DFT results

Within r2SCAN+rVV10, Ce2BaSe3 [P-3m1] is found to have a minimum cerium–selenium bond distance d_min of 3.02 Å and a minimum barium–selenium bond distance d_min of 3.24 Å.
FeNiRh2 [P4/mmm] was studied in r2SCAN, where its minimum iron–rhodium bond distance d_min equals 2.60 Å and its minimum nickel–rhodium bond distance d_min equals 2.60 Å.
Ba2BN2Cl [R-3m] was studied in r2SCAN, where its minimum boron–nitrogen bond distance d_min equals 1.34 Å, its minimum barium–nitrogen bond distance d_min equals 2.67 Å and its minimum barium–chlorine bond distance d_min equals 3.36 Å.
BaPd5Ge2 [Immm] was studied in r2SCAN, where its minimum palladium–germanium bond distance d_min equals 2.43 Å and its minimum barium–germanium bond distance d_min equals 3.37 Å.